Simulation summary

DFT-PBEsol predicts that CuGaAl (F-43m) has a bulk modulus K of 101 GPa.
PBE+U predicts that Ca7MnPt2O12 (calcium manganese platinum oxide) (R32) has an a-axis lattice constant of 9.375 angstrom and a unit-cell parameter c of 11.21 angstrom.
PET-OMAD-S (machine-learned potential) gives ordered TlGeCl1.5Br1.5 (P-4m2) (remark: without LO-TO splitting) a highest optical phonon frequency at Γ of 210 cm-1.
DFT-r2SCAN gives orthorhombic BaBr2 (Pnma) (remark: without LO-TO splitting) a highest optical phonon frequency at Γ of 132 cm-1.
DFT-PBE predicts that ordered Mg0.5Zn0.5O (P3m1) (-1.5% strain along [1-100], no Poisson relaxation) (remark: without LO-TO splitting) has a highest optical phonon frequency at Γ of 528 cm-1.
DFT-PBEsol predicts that AgLiSb2F12 (R-3m) (at 5 GPa) has a relative volume change of -10.48 %.
DFT-PBE predicts that PtPdGeSi (Pmn21) has a longest Si–X distance (X = first-shell neighbor) of 2.590 angstrom.
DFT-r2SCAN predicts that ordered Ge0.5Sn0.5S0.5Te0.5 (P4/mmm) has an a-axis lattice constant of 4.145 angstrom, a unit-cell parameter c of 6.038 angstrom, a density ρ of 5.620 g/cm3, a mean nearest-neighbour (NN) spacing of 2.931 angstrom, a d_min(Te–first shell) of 2.931 angstrom and a longest Te–X distance (X = first-shell neighbor) of 3.019 angstrom.